Calculated properties

| Formula | Symmetry | System | Theory | Remark | Result |
|---|---|---|---|---|---|
| bixbyite indium oxide | Ia-3 | nitrogen at an interstitial site (N_{i}), charge 0, spin 1/2, about C1 symmetry, nucleus: In with 5 O at 2.12 to 2.24 Å and 1 N at 2.16 Å, 2.16 Å from the atom with the most spin | DD-PBE0 on HSE06 geometries | - | indium-115 quadrupole coupling constant eQV_zz/h -203 MHz; local spin population from Voronoi analysis 0.006 electrons |
| IGZO | P2/m | gallium-site vanadium, Ga and Zn ordered in rows, charge +1, spin 1/2, about Cs symmetry, nucleus: In with 6 O at 2.14 to 2.22 Å, 3.63 Å from the atom with the most spin, mean of 2 alike | r2SCAN on HSE06 geometries | the sign means little, as η is near 1 | indium-115 quadrupole coupling constant eQV_zz/h 142 MHz |